Calculated properties

formula	space group	functional	result
In4Ag2Ba3	C2/m	r2SCAN	interband ε2 (3 eV) 11; interband ε2 (5 eV) 3.7
CeLiGe2	Pnma	r2SCAN	mean interband ε2 from 800 to 2500 nm 19